With r²SCAN+rVV10, we obtain for the (0 0 1) surface plane of GeSiSe3 (C2/m) an electron affinity E_ea calculated with a semilocal XC functional of 4.11 eV and an E_vac − E_VBM (semilocal DFT) of 5.11 eV.

Calculations on the (100) surface of zircon-type YAsO4 (I41/amd) with r2SCAN yield an electron affinity E_ea calculated with a semilocal XC functional of 3.32 eV and an E_vac − E_VBM (semilocal DFT) of 8.19 eV.

With r²SCAN+rVV10, we obtain for the (0001) surface plane of Sn2Sb2Te5 (P-3m1) an electron affinity E_ea calculated with a semilocal XC functional of 4.24 eV and an E_vac − E_VBM (semilocal DFT) of 4.55 eV.

Calculations on the (110) surface of Ba(ClO3)2·H2O (C2/c) with r²SCAN+rVV10 (remark: about 0.3 eV more on a face of like energy) yield an electron affinity E_ea calculated with a semilocal XC functional of 1.59 eV and an E_vac − E_VBM (semilocal DFT) of 7.34 eV.

Calculations on the (1 0 0) surface plane of K3La(PO4)2 (P21/m) with r²SCAN+rVV10 (remark: about 1.4 eV more on a face of like energy) yield an electron affinity E_ea calculated with a semilocal XC functional of -0.80 eV and an E_vac − E_VBM (semilocal DFT) of 4.57 eV.

With r²SCAN+rVV10, we obtain for the (0001) surface plane of Gd6WO12 (R-3) an electron affinity E_ea calculated with a semilocal XC functional of 2.83 eV and an E_vac − E_VBM (semilocal DFT) of 6.03 eV.

Calculations on the (0 1 0) surface plane of ZnAlON (Pmc21) with r²SCAN+rVV10 yield an electron affinity E_ea calculated with a semilocal XC functional of 3.73 eV and an E_vac − E_VBM (semilocal DFT) of 6.19 eV.

Calculations on the (0 0 1) surface plane of Zr3SiO8 (I-42m) with r2SCAN (remark: about 0.4 eV less on a face of like energy) yield an electron affinity E_ea calculated with a semilocal XC functional of 3.40 eV and an E_vac − E_VBM (semilocal DFT) of 7.93 eV.

With r²SCAN+rVV10, we obtain for the (1 1 0) surface plane of ordered Mg0.75Zn0.25Se (P-43m) an electron affinity E_ea calculated with a semilocal XC functional of 3.65 eV and an E_vac − E_VBM (semilocal DFT) of 6.44 eV.

Calculations on the (0 0 1) surface plane of BZO (I4/mcm) with r²SCAN+rVV10 (remark: from the mean of two faces 1.7 eV apart) yield an electron affinity E_ea calculated with a semilocal XC functional of 1.13 eV and an E_vac − E_VBM (semilocal DFT) of 4.89 eV.

Calculations on the (0 0 1) surface plane of ZrGeTe3 (Pnma) with r²SCAN+rVV10 yield an electron affinity E_ea calculated with a semilocal XC functional of 4.58 eV and an E_vac − E_VBM (semilocal DFT) of 4.75 eV.

Calculations on the (1 0 0) surface plane of orthoferrite TbFeO3 with r²SCAN+U+rVV10 (remark: about 0.7 eV less on a face of like energy; 4f levels left out) yield an electron affinity E_ea calculated with a semilocal XC functional of 3.61 eV and an E_vac − E_VBM (semilocal DFT) of 6.29 eV.